Calculations on LiCaN (space group P6_3/mmc) with r2SCAN yield a calculated least direct gap of 2.28 eV.

With r²SCAN+rVV10, we obtain for Cs2CaICl3 (space group Cmcm) a density of 3.41 g/cm³, an energy above competing phases of 24 meV/atom and a cohesive energy of 3.72 eV/atom.